Computed values

The reaction [C6H6N]* + HfCpCl3 → Cl* + [C6H6N]Hf(C5H5)Cl2 (HfCpCl3 = trichloro(cyclopentadienyl)hafnium) at a full inhibitor layer of aniline (bound by aniline + OH* → C6H6N* + H2O; 4.2 per nm²), less one molecule per cell, on amorphous HfO2 with 6.7 OH per nm² (1.19 nm² cell) was studied in HSE06-D3(BJ)//r2SCAN+rVV10 (remark: not checked against measurements; from a constrained structure, not a true saddle; one patch of a glass that a learned potential made), where its transition-state energy relative to the separated reactants equals 0.05 eV and its surface reaction barrier starting from the adsorbed state equals 0.98 eV. Within transition-state theory on r2SCAN+rVV10, the reaction [C5HF6O2]* + Mo(CO)6 → [C5HF6O2]Mo(CO)5* + CO at a full inhibitor layer of hexafluoroacetylacetone (enol) (bound by Hhfac → C5HO2F6* + ½ H2; 2.8 per nm²), less one molecule per cell, on bare TiN(100) (1.78 nm² cell, gas at 10 Pa) (remark: not checked against measurements; from a constrained structure, not a true saddle; its electronic state is in doubt; the final products' energy is unknown; with estimated vibrations) is found to have a base-10 logarithm of the per-site net rate in s⁻¹ at 150 °C, assuming no competing reactions of -28.0, a base-10 logarithm of the per-site net rate in s⁻¹ at 250 °C, assuming no competing reactions of -23.0 and a base-10 logarithm of the per-site net rate in s⁻¹ at 350 °C, assuming no competing reactions of -19.6. Within transition-state theory on rev-vdW-DF2//r2SCAN+rVV10, the reaction [C4H12NSi]* + Ru(cymene)(chd) → [C4H12NSi]Ru(cymene)* + chd (Ru(cymene)(chd) = (1,3-cyclohexadiene)(p-cymene)ruthenium) at a full inhibitor layer of bis(dimethylamino)dimethylsilane (bound by SiMe2(NMe2)2 + H* → SiC4H12N* + C2H7N; 0.7 per nm²) on methylated amorphous SiO2 with 2.8 × 10¹⁴ Si-CH3/cm² and 1.4 × 10¹⁴ OH/cm² (SiOCH model) (1.45 nm² periodic slab, gas held at 10 Pa) (remark: not checked against measurements; from a constrained structure, not a true saddle; one patch of a glass that a learned potential made; the products lie above the transition state; the slab may have a lower form; the top may be a constrained point on the way into the layer; with estimated vibrations) is found to have a base-10 logarithm of the per-site net rate in s⁻¹ at 150 °C, assuming no competing reactions of -23.9, a base-10 logarithm of the per-site net rate in s⁻¹ at 250 °C, assuming no competing reactions of -19.3 and a base-10 logarithm of the per-site net rate in s⁻¹ at 350 °C, assuming no competing reactions of -16.5.